DFT results

compound; symmetry; functional; remark; energy of mixing from Au4In3Sb and Au4Sn3Sb in the Pmm2 structure [meV/atom]
Au₄In₂SnSb; Pmm2; PET-OMat-S (machine-learned potential); doubtful: the cell and its end members may not have kept one structure; 2.634